DFT results

## Sr₂CaV₂O₈ in Cm
HSE06 results
ΔE_mix vs. C2/m Ca₃V₂O₈ and C2/m Sr₃V₂O₈: 6.778 meV atom⁻¹